First-principles data

[r²SCAN] hexagonal ZrCu2Zn3 [#191]: plasma energy (a) = 4.0 eV, plasma energy (c) = 5.5 eV
[r²SCAN + spin-orbit coupling] orthorhombic Bi2O2S [#58], n-type conduction (remark: The undoped crystal's own electrons and holes change the coefficient by 10 μV/K or more up to 10¹⁸ per cm³ at 900 K, and the second set's often at heavier doping and lower temperature too. Those values hang on the gap, and on giving electrons and holes the same relaxation time. r2SCAN usually makes a gap too narrow. HSE06 gives these bands a gap of 1.25 eV): highest power factor over relaxation time (with a coefficient of at least 100 microvolt per K, 300 K) = 2.1 ×10¹⁰ W/(m K² s), highest power factor over relaxation time (with a coefficient of at least 100 microvolt per K, 600 K) = 5.9 ×10¹⁰ W/(m K² s), highest power factor over relaxation time (with a coefficient of at least 100 microvolt per K, 900 K) = 19 ×10¹⁰ W/(m K² s)